compound  symmetry  case  method  calculated band gap [eV]
PbTiO3 (lead titanium oxide)  No. 38  -2% isotropic strain within the (001) plane  GW (G0W0 from PBE)  3.95
CsLaCl4  No. 166  -  PBE  4.02
HfZrSSe3  No. 156  +1.5% isotropic strain within the (0001) plane  HSE06  1.08
SrPbSnTiO6  No. 82  +1.5% isotropic strain within the (100) plane  HSE06  4.08